Simulation summary

Within r2SCAN, 4H-AlN (P63mc) is found to have a highest longitudinal-optic (LO) polar mode frequency of 917 cm^-1. In the lab, AlN (wurtzite, P63mc) shows a zone-centre LO phonon of 917 cm⁻¹ (E1).